Simulation summary

AgCu₂AsTe₄ (I-42m, #121) / HSE06 / Hill shear modulus 20.46 GPa / VRH Young's modulus 53.87 GPa / stiffness matrix element C11 66.10 GPa / stiffness matrix element C12 41.06 GPa / stiffness matrix element C13 40.55 GPa / stiffness matrix element C33 63.57 GPa
ScRuRh2B (P4/mmm) / MACE-MPA-0 (machine-learned potential) / Hill shear modulus 85.19 GPa / VRH Young's modulus 223.5 GPa / stiffness matrix element C11 363.5 GPa / stiffness matrix element C12 109.6 GPa / stiffness matrix element C13 116.5 GPa / stiffness matrix element C33 367.9 GPa
B₂PBi (R3m, #160) / PET-OMAD-S (machine-learned potential) / Hill shear modulus 65.69 GPa / VRH Young's modulus 165.8 GPa / stiffness matrix element C11 211.6 GPa / stiffness matrix element C12 66.05 GPa / stiffness matrix element C13 67.42 GPa / stiffness matrix element C33 220.4 GPa
lanthanum rhodium aluminum silicide (La₂Rh₂AlSi) (P4mm, #99) / PET-OMat-S (machine-learned potential) / Hill shear modulus 27.23 GPa / VRH Young's modulus 71.09 GPa / stiffness matrix element C11 127.9 GPa / stiffness matrix element C12 56.41 GPa / stiffness matrix element C13 39.14 GPa / stiffness matrix element C33 64.63 GPa
Ga₃InAs₂Sb₂ (Pmm2, #25) / LDA / Hill shear modulus 31.31 GPa / VRH Young's modulus 79.86 GPa / ν_H 0.276 / empirically predicted hardness H_V 4.727 GPa / speed of sound (longitudinal, polycrystalline) 4.229 km/s / S-wave velocity of the polycrystalline material 2.354 km/s
GaB₃N₄ (P-43m, #215) / PET-OMAD-S (machine-learned potential) / Hill shear modulus 228.0 GPa / VRH Young's modulus 548.3 GPa / highest Γ-point phonon frequency of the simulation cell 1030 cm⁻¹ / mixing energy relative to BN and GaN in the F-43m structure 326.3 meV per atom / ν_H 0.202 / empirically predicted hardness H_V 34.43 GPa
lithium hafnium rhodium silicide (LiHfRhSi) (F-43m, #216) / PET-MAD-S 1.6 (machine-learned potential) / Hill shear modulus 59.14 GPa / VRH Young's modulus 156.7 GPa / stiffness matrix element C11 192.2 GPa / stiffness matrix element C12 127.2 GPa / stiffness matrix element C44 88.22 GPa / ν_H 0.325
strontium gallium arsenide (SrGaAs) (P3m1, #156) / BEEF-vdW / Hill shear modulus 20.25 GPa / VRH Young's modulus 51.04 GPa / stiffness matrix element C11 65.10 GPa / stiffness matrix element C12 21.57 GPa / stiffness matrix element C13 25.10 GPa
ZrTa2AlC2 (P63/mmc) / PET-OMAD-S (machine-learned potential) / Hill shear modulus 122.0 GPa / VRH Young's modulus 299.8 GPa / stiffness matrix element C11 327.2 GPa / stiffness matrix element C12 99.19 GPa / stiffness matrix element C13 122.0 GPa / stiffness matrix element C33 316.3 GPa
CsAgF2 (R-3m) / PBEsol / Hill shear modulus 2.51 GPa / VRH Young's modulus 7.13 GPa / stiffness matrix element C11 15.63 GPa / stiffness matrix element C12 10.45 GPa / stiffness matrix element C13 16.69 GPa
FeCo₃Ga₄ intermetallic (P4/mmm, #123) / MACE-MPA-0 (machine-learned potential) / Hill shear modulus 71.88 GPa / VRH Young's modulus 187.3 GPa / stiffness matrix element C11 229.6 GPa / stiffness matrix element C12 133.7 GPa / stiffness matrix element C13 129.9 GPa / stiffness matrix element C33 188.2 GPa
Hg5MgS4Te2 (P3m1) / r2SCAN / Hill shear modulus 14.00 GPa / VRH Young's modulus 38.39 GPa / stiffness matrix element C11 68.71 GPa / stiffness matrix element C12 41.63 GPa / stiffness matrix element C13 36.25 GPa / stiffness matrix element C33 81.42 GPa